HSE06 on r2SCAN geometries predicts that an O atom (neighbours Ga at 1.85 Å (which has 2 O), Zn at 1.96 Å (4 O), Zn at 2.02 Å (4 O); 3.02 Å from the defect) at an O vacancy holding one H (charge 0; as H on metal; the missing O was bonded to 2 Ga and 1 Zn; nearest metals Zn at 1.7 Å, Ga at 2.1 Å, Ga at 2.5 Å, Ga at 3.0 Å and Ga at 3.2 Å) in amorphous gallium zinc oxide with an atomic Ga:Zn ratio of 2:1 (remark: not checked against measurements; a learned potential made the glass; it may ionize in a larger cell; this form is never the stable one in HSE06) has a ¹⁷O isotropic hyperfine coupling constant of -80.0 MHz, a principal value of A(¹⁷O) with the smallest magnitude of -64.0 MHz, an intermediate-magnitude principal value of the ¹⁷O hyperfine tensor of -65.0 MHz and an oxygen-17 principal hyperfine parameter A of largest magnitude of -111 MHz. DFT-r2SCAN gives an O atom (neighbours Zn at 2.08 Å (which has 4 O), In at 2.08 Å (5 O), In at 2.15 Å (4 O), In at 2.25 Å (5 O); 3.57 Å from the defect) at an O vacancy holding one H (charge 0; as H on metal; the missing O was bonded to 1 In and 3 Zn; nearest metals Zn at 1.9 Å, Zn at 2.2 Å, Zn at 2.2 Å, In at 2.7 Å and Zn at 3.1 Å) in amorphous In-Zn oxide (In:Zn = 1:5) (remark: not checked against measurements; a learned potential made the glass; it may ionize in a larger cell; this form is never the stable one in HSE06) a ¹⁷O isotropic hyperfine coupling constant of -57.4 MHz, a principal value of A(¹⁷O) with the smallest magnitude of -46.0 MHz, an intermediate-magnitude principal value of the ¹⁷O hyperfine tensor of -46.2 MHz and an oxygen-17 principal hyperfine parameter A of largest magnitude of -80.1 MHz. DFT-r2SCAN predicts that an O atom (neighbours Zn at 1.89 Å (which has 2 O), Zn at 2.00 Å (4 O), Zn at 2.02 Å (4 O), Zn at 2.04 Å (4 O); 3.28 Å from the defect) at an O vacancy holding one H (charge 0; as H on metal; the missing O was bonded to 4 Zn; nearest metals Zn at 1.9 Å, Zn at 2.0 Å, Zn at 2.1 Å, Zn at 2.4 Å and Zn at 3.6 Å) in amorphous gallium zinc oxide with an atomic Ga:Zn ratio of 1:5 (remark: not checked against measurements; a learned potential made the glass; this form is never the stable one in HSE06) has a ¹⁷O isotropic hyperfine coupling constant of -39.0 MHz, a principal value of A(¹⁷O) with the smallest magnitude of -29.7 MHz, an intermediate-magnitude principal value of the ¹⁷O hyperfine tensor of -29.8 MHz and an oxygen-17 principal hyperfine parameter A of largest magnitude of -57.5 MHz. LAK on r2SCAN geometries gives an O atom (neighbours Zn at 2.01 Å (which has 4 O), In at 2.07 Å (6 O), In at 2.16 Å (4 O); 3.63 Å from the defect) at an O vacancy holding one H (charge 0; as H on metal; the missing O was bonded to 3 In; nearest metals In at 2.3 Å, In at 2.3 Å, In at 3.0 Å, Zn at 3.2 Å and Ga at 3.2 Å) in reduced-density amorphous InGaZnO$_4$ (ρ = 4.75 g cm⁻³) (remark: not checked against measurements; a learned potential made the glass; this form is never the stable one in HSE06) a ¹⁷O isotropic hyperfine coupling constant of -72.0 MHz, a principal value of A(¹⁷O) with the smallest magnitude of -56.0 MHz, an intermediate-magnitude principal value of the ¹⁷O hyperfine tensor of -57.0 MHz and an oxygen-17 principal hyperfine parameter A of largest magnitude of -103 MHz.